Relaxed structures from a DFT study of interstitial H in amorphous In-Al oxide (In:Al = 2:1)

They can include metastable forms and reference structures, such as a clean host or a free molecule. Learned potentials proposed many of the starting structures, and made any amorphous part.

A periodic cell (Al20HIn40O90, charge +1), relaxed in r2SCAN:
151
Lattice="12.325 0 0 0 12.325 0 0 0 12.325" pbc="T T T"
O 9.853 7.538 0.021
O 3.058 2.885 0.206
O 8.688 0.059 0.252
O 10.476 2.414 0.304
In 4.788 5.247 0.343
O 11.738 9.746 0.286
O 4.342 9.617 0.384
In 1.747 4.679 0.492
Al 5.862 8.56 0.581
O 12.236 5.672 0.685
In 2.636 8.416 0.717
In 4.757 1.83 0.878
Al 9.632 3.914 0.89
O 7.966 3.095 1.06
O 3.105 6.391 1.192
O 3.641 12.294 1.24
Al 11.294 1.121 1.266
O 6.799 10.051 1.304
O 0.682 1.655 1.455
O 8.841 5.531 1.501
Al 9.381 7.253 1.729
In 8.111 1.108 2.019
O 9.685 9.41 1.994
In 5.28 11.266 1.995
In 1.823 11.557 2.026
O 11.735 11.745 2.004
Al 11.293 10.012 2.051
O 5.327 4.544 2.241
O 6.011 0.975 2.333
O 7.834 7.862 2.338
O 5.283 8.002 2.347
O 1.953 9.464 2.324
O 10.7 4.029 2.367
Al 11.861 5.371 2.535
O 1.238 4.482 2.581
In 7.378 4.623 2.568
Al 8.056 9.713 2.601
O 10.127 1.293 2.736
O 10.82 6.908 2.756
O 3.578 2.355 2.925
O 8.108 11.512 3
In 1.476 2.437 3.255
In 3.746 6.976 3.262
Al 4.33 3.855 3.499
Al 6.565 7.71 3.629
O 12.066 9.7 3.622
O 1.736 7.131 3.683
H 8.819 11.576 3.693
O 1.51 0.244 3.761
O 7.998 2.964 3.822
O 4.462 11.333 3.891
In 11.434 0.046 4.069
In 10.138 3.094 4.121
O 3.415 5.155 4.136
O 6.979 6.019 4.129
Al 1.258 8.799 4.053
O 7.109 9.359 4.168
In 4.625 1.054 4.373
O 12.014 2.069 4.388
O 12.115 5.348 4.406
Al 1.597 5.383 4.479
O 5.216 3.149 4.791
O 9.842 11.195 4.831
In 10.797 6.943 4.875
O 5.1 7.722 4.946
O 2.506 9.676 5.045
Al 6.861 2.716 5.164
O 1.849 3.456 5.216
O 9.447 5.261 5.271
In 4.701 9.779 5.257
O 6.508 1.02 5.405
Al 7.729 5.524 5.627
O 0.176 8.214 5.605
In 2.067 11.634 5.567
O 9.503 8.521 5.748
In 11.203 9.876 5.781
In 8.119 10.273 5.808
O 3.299 0.934 6.047
O 12.323 11.729 5.963
O 10.27 2.55 6.243
O 2.09 5.99 6.169
In 0.332 2.366 6.345
O 7.293 3.964 6.288
O 6.149 10.829 6.425
In 3.129 4.258 6.698
O 7.358 6.679 6.892
Al 6.531 0.249 6.992
In 5.263 7.078 7.043
In 10.356 4.6 7.1
O 8.322 12.019 7.143
O 10.896 6.656 7.209
O 0.007 4.159 7.308
In 0.712 6.987 7.298
O 4.329 9.085 7.311
O 4.87 5.068 7.399
In 9.082 7.683 7.716
O 2.2 11.27 7.733
In 9.127 1.68 7.75
O 7.079 1.779 7.904
O 10.888 10.202 7.866
O 0.771 1.268 8.039
O 7.851 9.352 8.015
O 5.149 0.023 8.235
In 3.091 0.971 8.195
In 12.315 11.702 8.241
In 6.478 3.862 8.266
Al 2.991 9.802 8.271
O 2.538 3.221 8.44
O 8.961 3.83 8.43
O 1.691 8.614 8.49
In 5.859 10.205 8.63
In 9.149 10.908 8.845
O 1.423 6.068 9.084
O 10.193 0.532 9.169
In 0.601 4.141 9.242
O 5.117 7.28 9.202
O 5.059 2.655 9.263
O 8.798 6.713 9.57
O 10.955 4.976 9.739
O 3.965 10.194 9.706
Al 9.071 4.915 9.834
O 7.246 11.441 9.771
In 6.225 1.022 9.894
In 3.174 6.871 9.852
Al 0.78 8.809 10.009
O 7.118 4.787 10.116
O 0.377 10.543 10.054
O 2.878 0.957 10.372
In 3.501 3.218 10.412
In 6.878 7.039 10.406
O 11.589 8.05 10.413
O 7.88 2.116 10.635
O 9.562 10.179 10.817
In 9.707 1.197 11.123
O 1.048 3.442 11.091
O 3.345 5.211 11.109
O 2.036 8.186 11.105
O 6.74 8.975 11.291
In 11.142 6.187 11.356
In 3.727 11.401 11.423
O 9.125 4.431 11.538
Al 10.518 8.94 11.546
Al 7.43 3.546 11.576
O 5.486 0.243 11.727
In 7.701 10.776 11.732
Al 0.063 11.113 11.676
O 11.695 0.39 11.791
In 1.387 1.485 11.819
O 5.679 3.427 12.021
O 1.685 11.456 12.225
O 5.923 6.856 12.267

A periodic cell (Al20HIn40O90, charge +1), relaxed in HSE06:
151
Lattice="12.325 0 0 0 12.325 0 0 0 12.325" pbc="T T T"
O 9.869 7.55 0.022
O 8.676 0.036 0.224
O 3.053 2.86 0.205
O 10.459 2.408 0.307
O 11.729 9.765 0.278
In 4.779 5.233 0.361
O 4.373 9.609 0.372
In 1.743 4.652 0.521
Al 5.902 8.544 0.61
O 12.241 5.648 0.709
In 2.703 8.392 0.722
In 4.753 1.812 0.861
Al 9.609 3.906 0.897
O 7.964 3.079 1.083
O 3.101 6.368 1.209
O 3.645 12.266 1.243
Al 11.294 1.122 1.262
O 6.799 10.08 1.308
O 0.669 1.675 1.454
O 8.822 5.532 1.494
Al 9.365 7.257 1.722
In 8.109 1.076 1.978
O 9.688 9.391 2.007
Al 11.29 10.009 2.042
In 5.278 11.263 1.999
In 1.831 11.529 2.014
O 11.735 11.743 1.998
O 6.018 0.963 2.3
O 5.325 4.575 2.27
O 7.791 7.877 2.269
O 1.958 9.449 2.291
O 10.67 4.021 2.382
O 5.263 8.006 2.362
Al 11.836 5.357 2.548
O 1.223 4.459 2.6
In 7.377 4.622 2.579
Al 8.058 9.719 2.592
O 10.113 1.271 2.726
O 10.789 6.894 2.762
O 3.579 2.35 2.939
O 8.13 11.51 2.997
In 1.477 2.418 3.266
In 3.756 6.951 3.284
Al 4.325 3.851 3.508
Al 6.567 7.721 3.618
O 12.077 9.695 3.599
O 1.525 0.228 3.732
O 1.754 7.133 3.685
H 8.836 11.574 3.686
O 8.003 3.015 3.858
O 4.506 11.339 3.902
Al 1.267 8.799 4.035
In 11.454 0.012 4.054
In 10.128 3.023 4.098
O 3.399 5.141 4.149
O 7 6.045 4.119
O 7.154 9.344 4.166
In 4.646 1.059 4.378
O 12.01 2.026 4.394
O 12.103 5.36 4.402
Al 1.58 5.38 4.47
O 5.222 3.148 4.786
O 9.854 11.189 4.832
In 10.795 6.954 4.874
O 5.103 7.733 4.952
O 2.523 9.682 5.014
Al 6.863 2.75 5.186
O 1.826 3.442 5.234
O 9.434 5.327 5.315
In 4.704 9.779 5.256
O 6.523 1.049 5.399
In 2.083 11.629 5.54
Al 7.717 5.558 5.635
O 0.174 8.223 5.596
O 9.52 8.527 5.765
In 11.206 9.871 5.78
In 8.133 10.28 5.811
O 0.03 11.681 5.927
O 3.318 0.902 6.038
O 10.244 2.568 6.221
O 2.036 5.981 6.164
In 0.305 2.368 6.345
O 7.264 4.01 6.313
O 6.16 10.846 6.403
In 3.071 4.281 6.724
O 7.335 6.718 6.887
Al 6.548 0.278 6.978
In 10.349 4.618 7.08
In 5.257 7.079 7.053
O 8.322 12.046 7.139
O 10.91 6.669 7.239
In 0.708 7.021 7.3
O 4.352 9.09 7.314
O 12.29 4.111 7.361
O 4.829 5.079 7.387
In 9.069 7.683 7.714
O 2.224 11.249 7.717
In 9.121 1.717 7.757
O 7.076 1.813 7.896
O 10.896 10.247 7.856
O 0.783 1.215 7.976
O 7.879 9.386 7.991
O 5.166 0.051 8.213
In 3.072 0.967 8.176
In 0.056 11.651 8.208
In 6.431 3.877 8.273
Al 3.014 9.794 8.281
O 2.519 3.21 8.44
O 9.01 3.839 8.44
O 1.7 8.623 8.498
In 5.87 10.262 8.575
In 9.157 10.943 8.832
O 1.456 6.069 9.054
O 10.136 0.569 9.185
O 5.104 7.25 9.211
O 5.052 2.671 9.296
In 0.583 4.183 9.272
O 8.768 6.711 9.557
O 3.997 10.222 9.693
Al 9.075 4.922 9.844
O 10.961 5 9.806
O 7.232 11.426 9.782
In 6.222 1.028 9.883
In 3.187 6.834 9.88
Al 0.817 8.807 10.033
O 7.112 4.779 10.102
O 0.398 10.538 10.058
O 2.836 0.959 10.346
In 3.462 3.197 10.409
In 6.86 7.019 10.417
O 11.632 8.042 10.441
O 7.855 2.107 10.652
O 9.584 10.169 10.783
In 9.687 1.209 11.128
O 1.058 3.443 11.092
O 3.335 5.181 11.129
O 2.079 8.179 11.113
In 11.158 6.202 11.403
O 6.824 8.918 11.355
In 3.724 11.405 11.416
O 9.093 4.416 11.545
Al 10.536 8.943 11.531
Al 7.417 3.543 11.577
O 5.422 0.298 11.688
In 7.738 10.729 11.715
Al 0.063 11.126 11.671
O 11.694 0.399 11.788
In 1.374 1.484 11.822
O 5.686 3.44 12.063
O 1.684 11.48 12.218
O 5.866 6.853 12.253

A periodic cell (Al20HIn40O90, charge +1), relaxed in r2SCAN:
151
Lattice="12.325 0 0 0 12.325 0 0 0 12.325" pbc="T T T"
O 9.811 7.446 0.114
O 1.81 11.555 0.121
O 4.148 9.397 0.237
O 8.711 12.322 0.159
O 10.448 2.398 0.268
O 3.118 2.826 0.255
In 4.882 5.319 0.318
O 11.957 9.726 0.397
In 1.795 4.649 0.525
Al 5.707 8.56 0.451
O 0.002 5.741 0.684
In 2.445 8.296 0.707
In 4.832 1.855 0.942
Al 9.597 3.884 0.874
O 7.956 3.036 1.031
O 3.134 6.34 1.191
O 6.752 9.932 1.16
Al 11.337 1.172 1.255
O 4.04 12.118 1.298
O 0.644 1.853 1.441
O 8.724 5.419 1.553
O 9.707 9.697 1.561
Al 9.366 7.022 1.778
In 8.223 1.098 1.992
O 11.71 11.84 1.983
Al 11.324 10.134 2.07
O 5.28 4.415 2.18
O 5.381 7.814 2.231
In 2.331 11.392 2.236
O 10.727 4.055 2.306
O 6.131 1.185 2.381
O 2.146 9.337 2.436
Al 8.117 9.738 2.4
In 5.74 11.397 2.388
Al 11.913 5.376 2.52
O 1.269 4.495 2.611
In 7.296 4.462 2.611
O 8.102 7.933 2.56
O 10.16 1.373 2.732
O 10.84 6.88 2.741
O 7.852 11.513 2.928
O 3.552 2.315 2.987
In 3.747 7.01 3.241
In 1.462 2.436 3.265
Al 4.311 3.841 3.521
Al 6.593 7.73 3.586
O 12.099 9.681 3.57
O 1.544 0.194 3.741
O 1.724 7.105 3.7
O 8.046 2.914 3.87
O 6.858 9.506 3.945
In 11.465 0.063 4.028
O 4.374 11.412 3.963
In 10.192 3.159 4.113
O 3.446 5.178 4.135
O 6.956 5.996 4.086
Al 1.248 8.771 4.104
O 12.046 2.063 4.409
O 12.109 5.324 4.41
In 4.48 1.117 4.544
Al 1.614 5.37 4.483
O 9.925 11.1 4.594
O 5.255 3.121 4.783
In 10.79 6.935 4.872
O 5.091 7.746 4.909
O 2.492 9.692 5.081
In 7.941 10.996 5.106
Al 6.886 2.637 5.183
O 1.86 3.477 5.239
O 9.44 5.229 5.248
In 4.701 9.794 5.308
O 6.492 0.915 5.394
Al 7.711 5.495 5.587
O 0.156 8.251 5.617
In 1.965 11.614 5.636
O 9.489 8.452 5.676
In 11.088 9.863 5.804
O 12.228 11.739 5.994
O 3.132 0.977 6.132
O 10.289 2.544 6.226
O 2.078 6.023 6.17
O 7.301 3.931 6.281
In 0.351 2.336 6.377
O 6.24 10.78 6.392
In 3.029 4.294 6.809
O 7.31 6.639 6.855
Al 6.506 0.167 7.048
In 5.216 7.068 6.988
O 8.374 12.042 7.006
In 10.378 4.591 7.079
O 10.896 6.637 7.217
O 0.024 4.128 7.342
In 0.691 7.011 7.304
O 4.29 9.103 7.334
O 4.838 5.062 7.369
In 9.026 7.694 7.616
In 9.13 1.684 7.73
O 7.063 1.759 7.85
O 2.127 11.267 7.77
O 10.868 10.152 7.929
O 0.722 1.263 8.11
In 6.455 3.888 8.232
O 5.098 12.304 8.216
In 3.045 0.937 8.279
Al 2.927 9.801 8.292
In 12.247 11.708 8.329
O 9.048 3.782 8.448
O 2.511 3.191 8.508
O 1.588 8.64 8.525
O 7.787 9.143 8.452
In 9.063 10.851 8.711
In 5.837 10.001 8.845
O 1.462 6.025 9.035
O 10.168 0.463 9.141
O 5.035 2.674 9.215
O 5.087 7.299 9.151
In 0.595 4.12 9.289
O 8.837 6.678 9.505
O 7.288 11.522 9.621
O 3.878 10.184 9.733
In 6.193 1.058 9.808
Al 9.099 4.91 9.832
O 10.994 4.979 9.816
In 3.155 6.876 9.862
O 7.133 4.774 10.048
Al 0.671 8.851 10.057
In 6.934 7.136 10.248
O 0.462 10.612 10.165
O 2.954 0.927 10.446
In 3.533 3.219 10.456
O 7.872 2.097 10.597
O 11.455 8.21 10.58
O 6.459 9.143 11.023
In 9.727 1.228 11.063
O 1.144 3.437 11.123
O 3.411 5.22 11.117
O 1.883 8.065 11.1
O 9.578 10.284 11.083
In 11.204 6.277 11.356
Al 7.426 3.542 11.521
O 9.088 4.425 11.54
In 3.784 11.306 11.52
O 5.62 0.116 11.627
In 7.296 10.989 11.666
H 9.596 11.056 11.709
O 11.754 0.391 11.8
Al 0.221 11.146 11.821
In 1.459 1.476 11.891
O 5.681 3.428 11.968
Al 10.469 8.998 11.967
O 6.062 6.896 12.145

A periodic cell (Al20HIn40O90, charge +1), relaxed in HSE06:
151
Lattice="12.325 0 0 0 12.325 0 0 0 12.325" pbc="T T T"
O 1.799 11.544 0.039
O 9.84 7.484 0.114
O 8.692 12.293 0.147
O 3.105 2.817 0.237
O 4.187 9.391 0.222
O 10.456 2.383 0.274
In 4.86 5.283 0.327
O 11.902 9.749 0.367
In 1.783 4.63 0.536
Al 5.749 8.549 0.485
O 12.304 5.69 0.695
In 2.521 8.28 0.722
In 4.803 1.834 0.911
Al 9.603 3.873 0.881
O 7.976 3.035 1.052
O 3.129 6.317 1.206
O 6.716 9.979 1.22
Al 11.349 1.155 1.257
O 3.969 12.122 1.299
O 0.665 1.82 1.438
O 8.749 5.431 1.533
O 9.677 9.732 1.687
Al 9.361 7.052 1.77
In 8.215 1.072 1.963
O 11.782 11.822 1.996
Al 11.313 10.122 2.065
In 2.192 11.429 2.149
O 5.298 4.47 2.216
O 6.127 1.189 2.315
O 10.708 4.026 2.337
O 5.363 7.847 2.273
O 2.053 9.38 2.363
In 5.689 11.436 2.352
Al 11.887 5.355 2.531
O 8.046 7.927 2.496
Al 8.083 9.751 2.461
O 1.253 4.474 2.611
In 7.32 4.489 2.601
O 10.152 1.318 2.715
O 10.822 6.867 2.746
O 3.555 2.323 2.99
O 7.796 11.54 2.98
In 1.462 2.427 3.275
In 3.777 6.97 3.266
Al 4.319 3.839 3.518
Al 6.607 7.729 3.603
O 12.077 9.679 3.579
O 1.587 0.204 3.738
O 1.763 7.122 3.689
O 8.04 2.951 3.881
In 11.479 0.025 4.033
O 6.943 9.469 4.032
O 4.47 11.428 4.011
In 10.173 3.088 4.108
O 3.429 5.154 4.142
O 6.987 6.004 4.09
Al 1.254 8.782 4.076
O 12.037 2.023 4.409
O 12.116 5.343 4.4
In 4.479 1.127 4.548
Al 1.607 5.379 4.471
O 9.914 11.153 4.674
O 5.246 3.12 4.786
In 10.799 6.928 4.872
O 5.103 7.731 4.927
O 2.533 9.688 5.022
In 7.918 11.085 5.112
Al 6.882 2.679 5.187
O 1.839 3.453 5.25
O 9.447 5.247 5.278
In 4.735 9.779 5.285
O 6.505 0.957 5.396
Al 7.724 5.511 5.599
O 0.172 8.255 5.609
In 2.007 11.589 5.605
O 9.527 8.416 5.691
In 11.081 9.845 5.785
O 12.283 11.669 5.958
O 3.152 0.943 6.131
O 10.272 2.551 6.218
O 2.042 6.004 6.162
O 7.28 3.961 6.299
In 0.331 2.331 6.372
O 6.221 10.831 6.426
In 2.995 4.298 6.808
O 7.311 6.657 6.859
In 5.231 7.053 7.006
O 8.348 12.101 7.019
Al 6.508 0.253 7.051
In 10.381 4.606 7.075
O 10.915 6.639 7.246
In 0.695 7.031 7.295
O 4.321 9.091 7.311
O 12.319 4.08 7.377
O 4.81 5.056 7.351
In 9.02 7.704 7.625
In 9.122 1.73 7.75
O 2.164 11.23 7.753
O 7.058 1.813 7.876
O 10.85 10.192 7.904
O 0.731 1.2 8.049
O 5.107 0.041 8.213
In 6.417 3.908 8.248
In 3.014 0.926 8.262
Al 2.975 9.78 8.297
In 12.303 11.643 8.266
O 7.802 9.203 8.408
O 2.494 3.179 8.492
O 9.076 3.805 8.452
O 1.636 8.625 8.532
In 5.869 10.144 8.639
In 9.062 10.906 8.697
O 1.481 6.027 9.013
O 10.118 0.502 9.156
O 5.073 7.235 9.162
O 5.043 2.703 9.278
In 0.578 4.163 9.303
O 8.793 6.694 9.509
O 7.27 11.525 9.634
O 3.974 10.204 9.692
In 6.188 1.074 9.832
Al 9.084 4.925 9.836
O 10.988 5.006 9.842
In 3.163 6.842 9.879
O 7.137 4.763 10.054
Al 0.722 8.824 10.061
O 0.455 10.579 10.134
In 6.902 7.142 10.286
O 2.927 0.936 10.418
In 3.48 3.208 10.436
O 7.858 2.089 10.63
O 11.507 8.161 10.554
In 9.705 1.224 11.08
O 1.131 3.433 11.112
O 3.38 5.192 11.134
O 1.933 8.067 11.114
O 9.599 10.286 11.06
O 6.58 9.07 11.159
In 11.189 6.255 11.396
Al 7.427 3.544 11.533
O 9.092 4.414 11.541
In 3.796 11.278 11.505
O 5.598 0.1 11.63
In 7.278 10.96 11.667
H 9.592 11.031 11.709
O 11.748 0.385 11.798
Al 0.198 11.139 11.776
In 1.44 1.47 11.866
Al 10.51 8.979 11.854
O 5.697 3.427 12.018
O 6.01 6.862 12.17

A periodic cell (Al20HIn40O90, charge -1), relaxed in r2SCAN:
151
Lattice="12.325 0 0 0 12.325 0 0 0 12.325" pbc="T T T"
O 9.778 7.643 0.049
O 4.314 9.259 0.005
O 1.915 10.718 0.221
O 8.715 0.015 0.339
O 10.486 2.354 0.261
O 11.699 9.77 0.296
O 3.237 3.34 0.399
In 4.802 5.26 0.376
Al 5.831 8.474 0.487
In 1.685 4.789 0.642
In 2.489 8.534 0.57
O 12.122 5.666 0.733
O 3.228 0.534 0.886
Al 9.673 3.895 0.878
In 4.781 2.017 1.054
O 8.029 3.086 1.08
O 3.037 6.436 1.067
O 6.868 9.857 1.187
Al 11.383 1.18 1.275
O 0.612 2.001 1.528
O 8.877 5.54 1.479
H 4.381 10.741 1.69
Al 9.401 7.25 1.773
O 11.647 11.834 1.931
O 9.692 9.469 2.016
Al 11.28 10.116 2.036
In 8.196 1.121 2.074
O 5.389 4.368 2.21
O 5.337 7.805 2.237
In 2.582 11.344 2.3
O 6.07 1.117 2.369
O 10.68 4.021 2.4
In 5.796 11.362 2.534
In 7.423 4.621 2.572
Al 11.809 5.386 2.625
O 7.972 7.816 2.618
O 2.432 9.209 2.552
Al 8.05 9.654 2.553
O 1.169 4.557 2.694
O 10.179 1.348 2.783
O 10.829 6.927 2.789
O 3.575 2.42 3.087
In 3.566 7.204 3.126
O 7.839 11.5 3.067
In 1.493 2.485 3.322
O 12.24 9.789 3.468
Al 4.356 3.973 3.575
Al 6.48 7.675 3.633
O 1.551 0.134 3.693
O 1.546 7.111 3.668
O 8.009 2.969 3.87
In 11.571 0.005 4.007
O 3.416 5.327 3.974
O 6.813 9.467 4.006
In 10.195 3.027 4.144
Al 1.242 8.794 4.111
O 4.279 11.581 4.12
O 6.877 5.953 4.162
O 12.131 2.019 4.497
O 12.04 5.339 4.518
Al 1.59 5.411 4.454
In 4.4 1.264 4.736
O 9.97 11.168 4.701
O 5.226 3.251 4.885
In 10.748 6.996 4.897
O 5.033 7.768 4.917
O 2.496 9.662 5.142
Al 6.864 2.723 5.195
In 7.997 10.931 5.22
O 1.923 3.629 5.257
O 9.401 5.309 5.294
In 4.705 9.829 5.343
O 6.422 1.048 5.499
Al 7.691 5.498 5.646
O 0.112 8.337 5.608
In 1.986 11.6 5.627
O 9.479 8.514 5.743
In 11.086 9.926 5.909
O 12.274 11.764 6.037
O 2.094 6.185 6.074
O 2.833 1.15 6.154
O 10.212 2.525 6.191
O 6.224 10.87 6.338
In 0.622 2.276 6.399
O 7.308 3.939 6.371
O 7.308 6.658 6.89
In 2.865 4.533 7.011
In 10.471 4.546 6.972
In 5.24 7.105 6.977
Al 6.472 0.2 7.11
O 8.357 12.057 7.076
O 10.937 6.626 7.236
In 0.704 7.08 7.267
O 4.313 9.095 7.346
O 0.092 4.051 7.354
O 4.79 5.135 7.47
In 9.047 7.659 7.666
In 9.14 1.684 7.775
O 2.152 11.297 7.773
O 7.08 1.75 7.991
O 10.885 10.187 7.99
O 4.984 0.152 8.152
O 0.705 1.292 8.231
In 3.018 0.976 8.348
In 6.362 3.829 8.269
O 7.808 9.149 8.337
Al 2.982 9.85 8.271
O 9.239 3.74 8.448
In 12.227 11.753 8.4
O 2.519 3.173 8.54
O 1.646 8.648 8.497
O 1.716 5.904 8.793
In 9.02 10.835 8.791
In 5.886 9.667 9.136
O 10.181 0.457 9.197
O 5.236 7.44 9.171
O 5.029 2.652 9.347
In 0.601 4.106 9.327
O 8.9 6.614 9.547
O 7.124 11.418 9.645
O 3.893 10.196 9.739
Al 9.195 4.837 9.812
In 3.228 6.969 9.805
In 6.14 0.98 9.916
O 11.092 5.013 9.869
O 7.208 4.684 10.027
Al 0.697 8.859 10.002
O 0.487 10.605 10.18
In 6.987 6.909 10.382
O 11.461 8.173 10.39
O 2.95 0.954 10.515
In 3.519 3.336 10.495
O 7.888 1.995 10.676
O 3.768 5.349 10.884
O 9.435 10.302 10.854
O 1.811 7.958 11.044
O 6.673 8.96 11.088
In 9.718 1.06 11.154
O 1.283 3.527 11.165
In 11.087 6.328 11.404
O 9.147 4.384 11.525
Al 7.479 3.472 11.558
Al 10.42 9.081 11.566
In 3.798 11.338 11.551
In 7.511 10.89 11.726
O 5.657 12.296 11.766
O 12.092 0.421 11.87
Al 0.316 11.082 11.878
O 5.75 3.385 12.009
In 1.646 1.578 12.102
O 6.17 6.749 12.289

A periodic cell (Al20HIn40O90, charge -1), relaxed in HSE06:
151
Lattice="12.325 0 0 0 12.325 0 0 0 12.325" pbc="T T T"
O 9.805 7.639 0.06
O 1.932 10.714 0.205
O 8.712 0.003 0.303
O 10.481 2.335 0.261
O 11.696 9.792 0.294
O 3.224 3.333 0.392
In 4.8 5.261 0.374
Al 5.837 8.475 0.49
In 2.523 8.528 0.571
In 1.692 4.777 0.666
O 12.142 5.658 0.751
O 3.236 0.536 0.877
Al 9.661 3.879 0.887
In 4.759 2.041 1.073
O 8.031 3.07 1.099
O 3.041 6.423 1.074
O 6.865 9.871 1.178
Al 11.395 1.171 1.271
O 0.616 2.002 1.533
O 8.868 5.522 1.481
H 4.371 10.729 1.674
Al 9.397 7.228 1.771
O 11.645 11.838 1.949
In 8.201 1.1 2.026
O 9.691 9.483 2.021
Al 11.277 10.12 2.034
O 5.376 4.39 2.228
O 5.328 7.821 2.245
O 6.082 1.115 2.314
In 2.586 11.342 2.286
O 10.672 4.007 2.411
O 2.424 9.212 2.531
Al 8.047 9.654 2.546
In 5.788 11.38 2.487
In 7.413 4.616 2.577
Al 11.802 5.371 2.634
O 7.956 7.817 2.567
O 1.169 4.542 2.707
O 10.161 1.334 2.78
O 10.812 6.906 2.799
O 7.817 11.512 3.048
O 3.57 2.419 3.1
In 3.576 7.195 3.134
In 1.484 2.47 3.333
O 12.237 9.779 3.459
Al 4.346 3.973 3.587
Al 6.491 7.688 3.626
O 1.565 0.125 3.681
O 1.571 7.118 3.679
O 7.998 3.017 3.898
O 3.412 5.328 3.992
O 6.866 9.459 4.016
In 11.566 12.313 4.012
In 10.175 2.99 4.135
Al 1.248 8.8 4.103
O 4.32 11.586 4.097
O 6.898 5.972 4.155
O 12.126 1.993 4.518
O 12.046 5.345 4.515
Al 1.587 5.413 4.458
In 4.41 1.256 4.741
O 9.954 11.169 4.715
O 5.212 3.248 4.894
In 10.763 6.984 4.905
O 5.043 7.785 4.913
O 2.514 9.678 5.114
Al 6.857 2.754 5.216
In 7.97 11.008 5.188
O 1.92 3.618 5.269
O 9.401 5.336 5.333
In 4.715 9.838 5.334
O 6.429 1.073 5.499
Al 7.69 5.517 5.648
O 0.119 8.345 5.609
In 1.981 11.594 5.615
O 9.519 8.472 5.762
In 11.069 9.913 5.902
O 12.279 11.719 6.01
O 2.846 1.124 6.14
O 2.063 6.161 6.089
O 10.155 2.543 6.176
O 6.213 10.908 6.309
In 0.638 2.281 6.403
O 7.276 3.974 6.393
O 7.298 6.681 6.88
In 2.87 4.531 7.006
In 10.458 4.543 6.978
In 5.246 7.116 6.973
Al 6.469 0.222 7.111
O 8.345 12.079 7.074
O 10.958 6.613 7.266
In 0.703 7.097 7.268
O 4.327 9.088 7.331
O 0.05 3.998 7.393
O 4.774 5.157 7.477
In 9.042 7.648 7.665
In 9.127 1.696 7.779
O 2.166 11.274 7.756
O 7.075 1.774 7.993
O 10.873 10.218 7.975
O 4.98 0.198 8.146
O 0.725 1.239 8.186
In 3.002 0.959 8.34
In 6.341 3.84 8.287
O 7.815 9.155 8.325
Al 3.004 9.84 8.265
In 12.247 11.721 8.377
O 2.513 3.169 8.521
O 9.267 3.739 8.475
O 1.66 8.645 8.503
O 1.709 5.916 8.8
In 9.012 10.845 8.78
O 10.151 0.478 9.207
O 5.228 7.436 9.177
In 5.905 9.649 9.154
In 0.595 4.149 9.339
O 5.044 2.677 9.399
O 8.876 6.611 9.541
O 7.12 11.413 9.628
O 3.921 10.206 9.721
Al 9.2 4.843 9.831
In 3.235 6.945 9.808
In 6.127 0.973 9.909
O 11.092 5.027 9.924
O 7.201 4.688 10.031
Al 0.727 8.858 10.016
O 0.496 10.601 10.173
In 6.976 6.897 10.387
O 11.496 8.173 10.418
O 2.938 0.963 10.505
In 3.487 3.332 10.481
O 7.851 1.991 10.691
O 9.422 10.27 10.835
O 3.764 5.333 10.888
O 1.85 7.962 11.046
In 9.684 1.09 11.144
O 6.685 8.946 11.086
O 1.287 3.532 11.157
In 11.127 6.344 11.436
O 9.128 4.357 11.533
In 3.802 11.334 11.539
Al 7.465 3.473 11.562
Al 10.427 9.084 11.568
In 7.511 10.877 11.704
O 5.659 12.255 11.729
O 12.129 0.42 11.888
Al 0.334 11.081 11.87
In 1.652 1.577 12.107
O 5.755 3.407 12.057
O 6.152 6.752 12.284
O 4.328 9.259 12.321
